DFT results

1. RbSrScF6 [Imma]: DFT (r2SCAN) electron mass (along a) 1.7 m_e, electron mass (along c) 2.9 m_e, electron mass (along b) 3.9 m_e
2. La$_7$Br$_{12}$Cl [R$\bar{3}$, no. 148]: r²SCAN+rVV10 electron mass (in the ab plane) 5.8 m_e, electron mass (along c) 0.63 m_e
3. CuIrS2 [R-3m]: DFT (r2SCAN) electron mass (in the ab plane) 0.39 m_e, electron mass (along c) 0.36 m_e
4. LiAgCl$_2$ [I$\bar{4}$2d, no. 122]: DFT (r2SCAN) electron mass (in the ab plane) 0.46 m_e, electron mass (along c) 0.48 m_e
5. magnesium aluminate [R3m, no. 160]: DFT (r2SCAN) electron mass (in the ab plane) 0.41 m_e, electron mass (along c) 0.38 m_e
6. CsNa$_2$BSeS$_2$ [Pmmn, no. 59]: r²SCAN+rVV10 electron mass (along a) 0.88 m_e, electron mass (along c) 2.9 m_e, electron mass (along b) 6.0 m_e
7. C2H8AuBrN4S2 [C2/c]: r²SCAN+rVV10 electron mass (at 3° from c) 0.44 m_e, electron mass (at 3° from the normal to the bc plane) 6.6 m_e, electron mass (along b) 42 m_e
8. KTlZn2Cl8 [C2/m]: r²SCAN+rVV10 electron mass (along b) 0.68 m_e, electron mass (along [101]) 2.2 m_e, electron mass (at 7° from [10−1]) 3.0 m_e
9. AgSe$_3$I [Pmna, no. 53]: r²SCAN+rVV10 electron mass (along c) 0.31 m_e, electron mass (along b) 1.1 m_e, electron mass (along a) 1.5 m_e
10. ordered Ga$_{0.5}$Al$_{0.5}$F$_3$ [R$\bar{3}$, no. 148]: DFT (r2SCAN) electron mass (in the ab plane) 0.61 m_e, electron mass (along c) 0.56 m_e
11. Sr$_4$CaCr$_2$O$_6$S$_2$ [P$\bar{4}$m2, no. 115]: DFT (r2SCAN) electron mass (in the ab plane) 2.1 m_e, electron mass (along c) 3.9 m_e
12. TlPbF$_3$ [R3c, no. 161]: DFT (r2SCAN) electron mass (in the ab plane) 1.1 m_e, electron mass (along c) 0.92 m_e
13. CsCuF$_3$ [I4/mcm, no. 140]: DFT (r2SCAN) electron mass (in the ab plane) 9.4 m_e, electron mass (along c) 1.7 m_e
14. LaBiAl$_2$O$_6$ [Imm2, no. 44]: DFT (r2SCAN) electron mass (along c) 0.34 m_e, electron mass (along a) 0.41 m_e, electron mass (along b) 0.52 m_e
15. Cs$_3$(BF$_4$)F$_2$ [Cmc2$_1$, no. 36]: DFT (r2SCAN) electron mass (along b) 0.53 m_e, electron mass (along c) 0.59 m_e, electron mass (along a) 0.59 m_e
16. YCrIrO$_6$ [P$\bar{3}$1c, no. 163]: r²SCAN+U electron mass (in the ab plane) 5.5 m_e
17. YAuS$_2$ [C2/c, no. 15]: r²SCAN+rVV10 electron mass (at 3° from [101]) 0.21 m_e, electron mass (along b) 0.51 m_e, electron mass (at 21° from c) 0.68 m_e
18. tetragonal NaTaO3 [P4/mbm]: DFT (r2SCAN) electron mass (in the ab plane) 0.64 m_e, electron mass (along c) 0.30 m_e
19. RbBa$_2$BiO [P4/mmm, no. 123]: r²SCAN+rVV10 electron mass (in the ab plane) 0.57 m_e, electron mass (along c) 0.069 m_e
20. LiNb$_3$Cl$_8$ [Cmce, no. 64]: DFT (r2SCAN) electron mass (along a) 14 m_e, electron mass (along c) 21 m_e, electron mass (along b) 28 m_e
21. RbCaBiBr6 [P312]: r²SCAN+rVV10 electron mass (in the ab plane) 1.2 m_e, electron mass (along c) 0.84 m_e
22. RbBa(CO3)F [P-6m2]: DFT (r2SCAN) electron mass (in the ab plane) 0.61 m_e, electron mass (along c) 0.56 m_e
23. C12H16K2MgN12O16 [C2/m]: r²SCAN+rVV10 electron mass (at 9° from [10−1]) 1.4 m_e, electron mass (at 24° from [101]) 7.5 m_e, electron mass (along b) 27 m_e
24. BaTeF$_6$ [Fdd2, no. 43]: DFT (r2SCAN) electron mass (along a) 4.0 m_e, electron mass (along b) 4.1 m_e, electron mass (along c) 7.5 m_e